{"compound": "N2S3Cl2", "space_group": "No. 4", "system": "2D slab, layer number N = 1", "method": "rVV10", "effective mass of electrons [m0]": 0.93}
{"compound": "zinc-blende InAs", "space_group": "F-43m", "system": "Nb substituting for In, 25% Nb", "method": "PBEsol+DMFT", "long-time d-shell moment in the paramagnet (maximum over sites) [μB]": 1.397, "largest unscreened (instantaneous) d-shell local moment [μB]": 2.096}
{"compound": "InAl5N5P", "space_group": "No. 156", "system": "P_{Al} (q = 0) center (site 5 of 5), 48-atom supercell", "method": "r2SCAN meta-GGA", "DOS within ~0.4 eV of EF [states/eV per atom]": 0.050}
{"compound": "RuCo3", "space_group": "No. 187", "system": "Ru_{Co} (q = 0) center (next to 9 Co and 3 Ru), 36-atom supercell", "method": "r2SCAN+rVV10", "DOS within ~0.4 eV of EF [states/eV per atom]": 0.987, "spin polarisation near the Fermi level [%]": -28.28, "net magnetic moment of the simulation cell (spin only) [μB]": 45.48, "maximum spin magnetic moment on a single atom [μB]": 1.938}
{"compound": "La2Y4Sn3O2", "space_group": "No. 139", "system": "(101) surface, film thickness 9.1 Å", "method": "HISS", "remark": "doubtful: it includes the strain energy of another functional's geometry", "surface energy [J/m^2]": 1.00}
{"compound": "Rb4Hg2O", "space_group": "No. 12", "system": "(010) surface, film thickness 8.5 Å", "method": "GGA-PBEsol", "remark": "doubtful: the gap is so narrow that the bands may be crossed or inverted", "calculated smallest direct gap [eV]": 0.185}
{"compound": "InCrBF6", "space_group": "No. 1", "method": "OFR2", "remark": "doubtful: it includes the strain energy of another functional's geometry", "enthalpy of formation [eV/atom]": -2.32}
{"compound": "Rb2NaRuF6", "space_group": "No. 225", "system": "(110) surface, film thickness 12.0 Å", "method": "GGA-PBEsol", "WF [eV]": 3.93}
{"compound": "ScZr2Rh4Zn", "space_group": "No. 166", "method": "r2SCAN meta-GGA", "DOS within ~0.4 eV of EF [states/eV per atom]": 0.538}
{"compound": "Pb3CdSSe3", "space_group": "Cm", "method": "r2SCAN meta-GGA", "harmonic mean of the directional hole effective masses [m0]": 0.265}
{"compound": "Nb4InC2Bi", "space_group": "No. 187", "method": "HSE06 hybrid DFT", "calculated bandgap energy [eV]": 0.00}
{"compound": "Sc2Zr6SO", "space_group": "No. 225", "method": "LDA (VWN)", "DOS within ~0.4 eV of EF [states/eV per atom]": 0.855}